Calculated properties

## tetragonal ordered HgS0.8Te0.2 [I-4m2], lattice parameters set to Cd5S4Te values
PBEsol results
mean nearest-neighbor separation: 2.562 Å
average of the 4 shortest interatomic distances from the Hg site: 2.585 Å

## Sr2ZrPbO6 [Amm2], on the lattice of Sr2ZrTiO6
PBEsol results
mean nearest-neighbor separation: 2.133 Å
average of the 4 shortest interatomic distances from the Pb site: 2.032 Å

## tetragonal Ge3HfO8 [I4/mmm], lattice parameters set to HfZr3O8 values
r2SCAN results
mean nearest-neighbor separation: 2.191 Å
average of the 8 shortest interatomic distances from the Ge site: 2.188 Å

## orthorhombic C3Hf2Zr [Cmcm], -2.4% (001) biaxial strain, out-of-plane dimension fixed
PBE results
mean nearest-neighbor separation: 2.275 Å
d_min(C–first shell): 2.272 Å
d_max from C to its first coordination shell: 2.336 Å

## SnPtSe4 [P-3m1], on the lattice of SnPtS4
PBE+D3(BJ) results
mean nearest-neighbor separation: 2.575 Å
average of the 3 shortest interatomic distances from the Se site: 2.575 Å

## rhombohedral ordered GaAs0.6Sb0.4 [R3m], +1% (0001) biaxial strain, out-of-plane dimension fixed
PBE results
mean nearest-neighbor separation: 2.540 Å
d_min(As–first shell): 2.492 Å
d_max from As to its first coordination shell: 2.571 Å

## GeSnSe4, sheet, on the lattice of ZrSnSe4
PBE results
mean nearest-neighbor separation: 2.656 Å
vertical distance between the top and bottom atoms: 3.083 Å
average of the 6 shortest interatomic distances from the Ge site: 2.640 Å

## rhombohedral ordered HgTe0.5S0.5 [R-3m], lattice parameters set to Ga2TeS values
PBEsol results
mean nearest-neighbor separation: 2.710 Å
average of the 6 shortest interatomic distances from the Hg site: 2.755 Å

## rhombohedral LiNaNb2O6 [R3], under +3% shear between [0001] and [11-20]
PBE results
mean nearest-neighbor separation: 1.965 Å
d_min(Nb–first shell): 1.886 Å
d_max from Nb to its first coordination shell: 2.146 Å

## orthorhombic CrGe2Si2W [Amm2], +2% (100) biaxial strain, out-of-plane dimension fixed
PBE results
mean nearest-neighbor separation: 2.609 Å
d_min(W–first shell): 2.608 Å
d_max from W to its first coordination shell: 2.811 Å

## rhombohedral ordered Mg0.25Zn0.75O [R3m], -1.5% (10-10) biaxial strain, out-of-plane dimension fixed
PBE results
mean nearest-neighbor separation: 1.977 Å
d_min(Mg–first shell): 1.965 Å
d_max from Mg to its first coordination shell: 1.969 Å

## monoclinic AgCuIn [Cm], +3% (001) biaxial strain, out-of-plane dimension fixed
PBEsol results
mean nearest-neighbor separation: 2.720 Å
d_min(Cu–first shell): 2.633 Å
d_max from Cu to its first coordination shell: 3.578 Å

## tetragonal Te8WZr [P422], uniaxial [110] strain of +2.4%, laterally clamped
PBEsol results
mean nearest-neighbor separation: 2.846 Å
d_min(W–first shell): 2.833 Å
d_max from W to its first coordination shell: 2.836 Å

## orthorhombic Hf2KLaO6 [Pmm2], lattice parameters set to KLaTi2O6 values
LDA results
mean nearest-neighbor separation: 2.060 Å
average of the 6 shortest interatomic distances from the Hf site: 1.950 Å

## ordered TiS0.5Se1.5, free-standing 2D crystal
LDA results
mean nearest-neighbor separation: 2.457 Å
vertical distance between the top and bottom atoms: 3.125 Å
cell parameter a: 6.810 Å
average of the 6 shortest interatomic distances from the Ti site: 2.480 Å

## LaYAl2O6 [I-42m], +1% uniaxial strain along [001], other dimensions held
PBEsol results
mean nearest-neighbor separation: 2.003 Å
d_min(O–first shell): 1.900 Å
d_max from O to its first coordination shell: 1.903 Å

## WO3 [Cmcm], +4.5% shear strain between [001] and [100]
PBE results
remark: doubtful
mean nearest-neighbor separation: 1.823 Å
d_min(O–first shell): 1.794 Å

## MoSe2 (molybdenum diselenide), free-standing 2D crystal, lattice parameters set to MoS2 values
PBEsol results
mean nearest-neighbor separation: 2.494 Å
vertical distance between the top and bottom atoms: 3.426 Å
average of the 3 shortest interatomic distances from the Se site: 2.494 Å

## tetragonal BaTiO3 [P4mm], +3.6% shear strain between [110] and [001]
PBEsol results
remark: doubtful: the cells may differ in a second way, such as a distortion that only some of them made, so their differences needn't come from the stated change
mean nearest-neighbor separation: 2.050 Å
d_min(Ti–first shell): 1.846 Å
d_max from Ti to its first coordination shell: 2.229 Å

## BiLaOS2, free-standing 2D crystal, +0.8% in-plane biaxial strain
PBE results
mean nearest-neighbor separation: 2.535 Å
vertical distance between the top and bottom atoms: 11.10 Å
d_min(S–first shell): 2.499 Å
d_max from S to its first coordination shell: 2.900 Å

## tetragonal GeHf2O8Si [I-4m2], lattice parameters set to Hf2SnSiO8 values
PBEsol results
mean nearest-neighbor separation: 1.793 Å
average of the 4 shortest interatomic distances from the Ge site: 1.775 Å

## NbWV2Si4 [Pmm2], on the lattice of NbZrV2Si4
PBEsol results
mean nearest-neighbor separation: 2.538 Å
average of the 12 shortest interatomic distances from the W site: 2.804 Å

## monoclinic Al8Cu3Rh [C2], +2.4% (001) biaxial strain, out-of-plane dimension fixed
LDA results
mean nearest-neighbor separation: 2.503 Å
d_min(Al–first shell): 2.542 Å
d_max from Al to its first coordination shell: 3.295 Å

## tetragonal V2H (divanadium hydride) [I41/amd], -3% (001) biaxial strain, out-of-plane dimension fixed
r2SCAN results
mean nearest-neighbor separation: 1.788 Å
d_min(V–first shell): 1.788 Å
d_max from V to its first coordination shell: 1.788 Å